Computed values

[LC-ωPBE-D3(BJ)/SMD//B3LYP-D4] OH⁻-mediated Si–Ge bond scission in the SiGe model cluster SiF3-Ge(GeH3)3 in water, 3 additional explicit water molecules, 1 M etchant, associative mechanism (remark: this method missed its lab check; in ωB97M-V/SMD it lies below a neighboring minimum, so is no barrier from that side): ΔG (separated reactants → TS5, H transfer, T = 25 °C) = -33.9 kJ mol⁻¹
[LC-ωPBE-D3(BJ)/SMD//B3LYP-D4] the aqueous cleavage of the Si-O bond of SiF3-OAl(OH)3⁻ (a cluster model of a silicate of Al) by water (helped by H3PO4), 3 further explicit waters, etchant at 1 mol/L, associative path (remark: this method missed its lab check; the vibrations don't confirm a saddle; includes the metal's uptake of water; the metal may hold too few waters; forms with a further bridge, which can be much lower, were left out): free energy of TS5 (Si-O bond breaking) at 25 °C with respect to the separated reactants = 32.6 kJ mol⁻¹